The reaction O-H* + HfCl4 → O-HfCl3* + HCl at a full inhibitor layer of butanoic acid (bound by nPrCOOH + OH* → C4H7O2* + H2O; 3.4 per nm²) on OH-terminated amorphous SiO2 (4.1 OH nm⁻²) (1.45 nm² cell) was studied in HSE06-D3(BJ)//r2SCAN+rVV10 (remark: not checked against measurements; one patch of a glass that a learned potential made; the slab has a lower form), where its reaction energy before product desorption, relative to the separated reactants equals -0.70 eV and its ΔEr for non-interacting reactants going to non-interacting products equals -0.02 eV. An O atom (bonded to 1 In, 1 Ga and 1 Zn; 3.72 Å from the defect) at interstitial H (charge -1; as a hydroxyl; nearest metals Zn at 2.4 Å, Zn at 2.5 Å, In at 2.7 Å, In at 2.8 Å and Ga at 3.2 Å) in amorphous InGaZnO4 generated with a cooling rate of 270 K/ps was studied in HSE06 on r2SCAN geometries (remark: such values missed their lab check; a learned potential made the glass; metals trap two of the electrons, and in HSE06 such forms are almost never as stable as charge +1), where its ¹⁷O quadrupole coupling C_Q (eQV_zz/h) equals 3.81 MHz. Within PBE0-D3(BJ), gaseous GaH2(OMe) is found to have a dipole moment of 1.14 D, an energy of the highest occupied molecular orbital of -7.87 eV, a calculated ε_LUMO − ε_HOMO of 6.61 eV, an E_ZPVE of 144.8 kJ mol⁻¹, a standard-state entropy at 298 K of 303 J/(mol K) and a strongest IR band position (harmonic) of 623 cm^-1. Within binary-encounter-Bethe (BEB) theory on Hartree-Fock orbitals with an ωB97M-V threshold, gaseous CCl3I (name: trichloroiodomethane) (remark: not checked against measurements) is found to have a kiz (Maxwellian, Te = 2 eV) of 4.9e-16 m³/s, a kiz (Maxwellian, Te = 3 eV) of 3.9e-15 m³/s, a kiz (Maxwellian, Te = 5 eV) of 2.4e-14 m³/s and a kiz (Maxwellian, Te = 10 eV) of 1.2e-13 m³/s.